Simulation summary

wurtzite aluminum nitride, Ga_Al–O_N complex, charge -1, atom: Al with 1 O at 1.76 Å and 3 N at 1.87 to 1.89 Å, 1.8 Å from the defect by HSE06 ΔSCF on r2SCAN geometries (remark: such values missed their lab check, which had only other elements) => binding-energy shift of the Al 2p photoemission peak from its position in the defect-free material -0.28 eV